Within HSE06 on r2SCAN geometries, an O atom (bonded to 2 In and 1 Zn; to 3 In and 1 Zn without the defect; 3.54 Å from the defect) at interstitial H (charge +1; as a hydroxyl; nearest metals Zn at 2.4 Å, Ga at 2.5 Å, In at 2.8 Å, In at 2.9 Å and Zn at 2.9 Å) in amorphous InGaZnO4 (remark: such values missed their lab check; a learned potential made the glass; includes a lasting rearrangement of the glass) is found to have a ¹⁷O QCC (C_Q) of 2.19 MHz.